crystal & symmetry & system & method & remark & result \\
\hline
NiPt$_{2}$W & No. 139 & (100) face, 7.6-Å-thick slab & MGGAC & - & DOS within ~0.2 eV of E$_{F}$ 0.623 states/eV per atom \\
ZnAg$_{4}$Sc$_{5}$ & No. 123 & (101) face, 9.9-Å-thick slab & SOGGA & - & DOS within ~0.2 eV of E$_{F}$ 1.196 states/eV per atom \\
Ni$_{3}$Y$_{2}$B$_{6}$ & No. 65 & (010) face, 4.3-Å-thick slab & MS-PBEl & - & DOS within ~0.2 eV of E$_{F}$ 0.557 states/eV per atom \\
Pd$_{5}$Pt & No. 12 & - & optPBE-vdW & - & DOS within ~0.2 eV of E$_{F}$ 2.129 states/eV per atom \\
CuAu$_{2}$Sc$_{3}$ & No. 123 & (110) face, 7.0-Å-thick slab & BLYP & - & DOS within ~0.2 eV of E$_{F}$ 0.944 states/eV per atom \\
IrRu$_{5}$Ti$_{6}$ & No. 71 & (001) face, 6.5-Å-thick slab & MS-PBEl & - & DOS within ~0.2 eV of E$_{F}$ 0.742 states/eV per atom \\
WRu5 & - & (10-10) film, about 8 Å thick ({11-20} on the underlying hexagonal axes), with Ir for the outermost Ru & DFT-HSE06 & - & DOS within ~0.2 eV of E$_{F}$ 0.652 states/eV per atom \\
Nb$_{6}$Ta$_{2}$Ti & No. 12 & (001) face, 10.0-Å-thick slab & DFT-r2SCAN & - & DOS within ~0.2 eV of E$_{F}$ 1.390 states/eV per atom \\
Ba3Ge4 & Immm & (010) surface, 5.0 Å film & DFT-HSE06 & - & DOS within ~0.2 eV of E$_{F}$ 0.634 states/eV per atom \\
CuGe$_{2}$P$_{3}$ & No. 44 & - & DFT (LDA) & - & DOS within ~0.2 eV of E$_{F}$ 0.084 states/eV per atom \\
NiCoAs & No. 62 & (010) face, 3.5-Å-thick slab & DFT-PBEsol & - & DOS within ~0.2 eV of E$_{F}$ 1.240 states/eV per atom; spin polarization P close to the Fermi level -61.30 %; maximum atom-resolved spin moment 1.044 μB \\
YPd3Au4 & Immm & - & DFT-r2SCAN & - & DOS within ~0.2 eV of E$_{F}$ 0.350 states/eV per atom \\
PdLa$_{2}$As & No. 63 & - & vdW-DF-cx & - & DOS within ~0.2 eV of E$_{F}$ 0.641 states/eV per atom \\
TiBi4 & P4/mcc & - & DFT-HSE06 & doubtful & DOS within ~0.2 eV of E$_{F}$ 0.462 states/eV per atom \\
Fe5B2 & Cmmm & (100) surface, 7.2 Å film & DFT-HSE06 & - & DOS within ~0.2 eV of E$_{F}$ 0.196 states/eV per atom; spin polarization P close to the Fermi level 21.33 %; maximum atom-resolved spin moment 3.272 μB \\
CaMgPt2Al & - & (100) film, about 10 Å thick, with Ga for the outermost Al & DFT-PBEsol & doubtful & DOS within ~0.2 eV of E$_{F}$ 0.399 states/eV per atom \\